According to HSE06@PBE, MgCaO4 (P21/c) has a computed band gap of 5.8 eV.
According to HSE, the (11-20) lithium metaantimonate surface (R-3) (7.8 Å thick) has a computed band gap of 3.8 eV.
At the WC level, the (110) rock-salt caesium chloride surface (Fm-3m) (22.5 Å thick) shows a computed band gap of 4.6 eV. Measurements on bulk CsCl (Pm-3m) find a band gap of 8.3 eV.
At the PBE+SOC level, the (100) surface of Nb2GeSe (Imm2) (3.4 Å film) shows a computed band gap of 0.0 eV.
At the GGA-PBEsol level, RhTi (R-3m) shows a computed band gap of 0.0 eV. Measurements on RhTi (phase not stated) find a band gap of 0 eV (a metal, no gap).
At the HSE06@PBE level, a 2D sheet of Ta2Se5 (Pmmn) (number of layers: 2) shows a computed band gap of 1.4 eV.
According to GGA-PBE, the (110) surface of YPdGe (F-43m) (11.4 Å film) has a computed band gap of 0.0 eV.
At the PBE+D3(BJ) level, the (0001) β-trisilicon tetranitride surface (4.4 Å thick) shows a computed band gap of 1.2 eV. Measurements on bulk Si3N4 (amorphous) find a band gap of 5.0 eV (approximate value).
At the DFT-LDA level, the (11-20) CuBaP surface (P63/mmc) (8.2 Å thick) shows a computed band gap of 0.3 eV.
At the DFT-LDA level, IrCo (C2/m) shows a computed band gap of 0.0 eV.
According to GGA-PBE, the (010) ZrHfSe4 surface (P21/m) (4.0 Å thick) has a computed band gap of 1.6 eV.
According to HSE06@PBE, the (100) GeSiO4 surface (P-421m) (8.7 Å thick) has a computed band gap of 4.6 eV.
At the r²SCAN level, lead monoselenide (Cmcm) shows a computed band gap of 1.1 eV. Experimentally, PbSe (phase not stated) has a band gap of 0.26 eV (300 K, thermal band gap).
According to r²SCAN, Sn4Si4C5Ge3 (Pm) has a computed band gap of 0.0 eV.
At the r2SCAN+SOC level, the (10-10) NbMoAs2 surface (P-3m1) (14.4 Å thick) shows a computed band gap of 0.0 eV.
At the GGA-PBEsol level, the (001) rock-salt thorium monoantimonide surface (15.7 Å thick) shows a computed band gap of 0.0 eV.